DFT results

| formula | space group | theory | long-wavelength index of refraction | ε_inf | n at 589 nm | long-wavelength birefringence | refractive-index anisotropy at 589 nm | direct-transition absorption onset at α = 1 × 10⁴ cm⁻¹ [eV] |
|---|---|---|---|---|---|---|---|---|
| rhombohedral Rb2PbP2S6 | R-3m, #166 | r2SCAN shifted to the HSE06 gap+SOC | 2.58 | 6.65 | 3.03 | 0.137 | 0.158 | 1.00 |